tetragonal Sr$_2$RuZnN (#123)
functional: r2SCAN
spectral extent of optical hyperbolicity: 0.00 eV
⟨ε$_2$^inter⟩ (800–2500 nm): 20

triclinic Mg$_5$Rh$_4$Ga$_2$ (#2)
functional: r2SCAN
spectral extent of optical hyperbolicity: 0.00 eV
⟨ε$_2$^inter⟩ (800–2500 nm): 24

Y2Co2Al (Immm)
functional: r2SCAN
spectral extent of optical hyperbolicity: 0.00 eV
⟨ε$_2$^inter⟩ (800–2500 nm): 30

tetragonal Y$_5$CuAg$_4$ (#123)
functional: r2SCAN
spectral extent of optical hyperbolicity: 0.00 eV
⟨ε$_2$^inter⟩ (800–2500 nm): 29

monoclinic HgBiSb (#12)
functional: r2SCAN+rVV10
spectral extent of optical hyperbolicity: 0.00 eV
⟨ε$_2$^inter⟩ (800–2500 nm): 88

hexagonal BaZnGe (#194)
functional: r2SCAN
spectral extent of optical hyperbolicity: 0.00 eV
⟨ε$_2$^inter⟩ (800–2500 nm): 14

hexagonal V$_4$AuGeC$_2$ (#187)
functional: r2SCAN
spectral extent of optical hyperbolicity: 0.00 eV
⟨ε$_2$^inter⟩ (800–2500 nm): 45

monoclinic La$_4$RuZn$_2$ (#12)
functional: r2SCAN
spectral extent of optical hyperbolicity: 0.00 eV
⟨ε$_2$^inter⟩ (800–2500 nm): 46